Simulation summary

formula & space group & case & functional & result \\
\hline
VCrP$_{2}$Se$_{8}$ & P1, triclinic & - & r2SCAN+rVV10 & lattice constant a 6.439 Å; lattice constant b 6.921 Å; lattice constant c 6.921 Å \\
3R-CaSi$_{2}$ & - & gallium substitutional on silicon, 1 out of 32 & r2SCAN meta-GGA & lattice constant a 3.849 Å; lattice constant c 15.82 Å; mean distance from the doped site to its 3 nearest neighbours 2.483 Å; change in volume per atom 0.564 % \\
VTaSe4 & P-6m2 & Sb substituting for Se (next to 3 V), under -0.8% of biaxial strain in the (0001) plane, 6.25% Sb & PBE+D3(BJ) & lattice constant a 3.348 Å; lattice constant c 12.07 Å; mean distance from the doped site to its 3 nearest neighbours 2.706 Å; change in volume per atom -0.578 % \\
elpasolite Cs$_{2}$AgBiBr$_{6}$ & - & potassium substitutional on silver, 1 out of 4 & DFT (PBEsol) & lattice constant a 11.33 Å; mean distance from the doped site to its 6 nearest neighbours 2.906 Å; change in volume per atom 3.719 % \\
nevskite (BiSe) & - & antimony substitutional on bismuth (site 2 of 3), 5.56% Sb-doped & PBE+D3(BJ) & lattice constant a 4.207 Å; lattice constant c 22.73 Å; mean distance from the doped site to its 6 nearest neighbours 2.921 Å; change in volume per atom -0.246 % \\
WMoC & Pnc2, orthorhombic & - & r2SCAN meta-GGA & lattice constant a 5.217 Å; lattice constant b 4.730 Å; lattice constant c 6.064 Å \\
W$_{3}$Ge$_{2}$Si$_{4}$ & Fmm2, orthorhombic & - & DFT (PBE) & lattice constant a 4.625 Å; lattice constant b 13.88 Å; lattice constant c 8.009 Å; density 10.46 g/cm³; mean distance to the nearest neighbour 2.624 Å; shortest distance between two atoms 2.611 Å \\
CuHg$_{3}$S$_{4}$ & Pmm2, orthorhombic & - & DFT (PBEsol) & lattice constant a 3.977 Å; lattice constant b 8.076 Å; lattice constant c 5.693 Å \\